Simulation summary

HSE run on 4H-silicon carbide, Ni interstitial, 4H phase, net charge +2, total spin 1, nearly C_3v-symmetric defect finished: total spin-up minus spin-down population of the C atoms = 0.50 electrons, total spin-up minus spin-down population of the Ni atoms = 1.30 electrons, total spin-up minus spin-down population of the Si atoms = 0.20 electrons